| Compound | Space group | Theory | B0 [GPa] |
|---|---|---|---|
| monoclinic BaSeS | Cc | PBE+D3 | 34 |
| cubic Sr4Se3S | Pm-3m | SevenNet-l3i5+D3(BJ) (machine-learned potential) | 48 |
| tetragonal CsPbBr2Cl | P4/mmm | GGA-PBEsol | 23 |
| Tl3GaAl4 | R-3m | MACE-MPA-0 (machine-learned potential) | 40 |
| half-Heusler yttrium platinum antimonide | - | r2SCAN+rVV10 | 111 |
| tetragonal MoCrAl | I4mm | SevenNet-l3i5 (machine-learned potential) | 171 |
| rhombohedral CuZnSe2 | R3m | GGA-PBE | 55 |
| rhombohedral B12AsP | R3m | PBEsol+D3(BJ) | 204 |